DFT results

Task: estimate the PBE result for aluminum on the gallium site (3-fold site) in Ga$_{5}$CoLu [P4/mmm] (1 in 20).
Answer: N(E) within ~0.4 eV of E$_{F}$ 0.333 states/eV per atom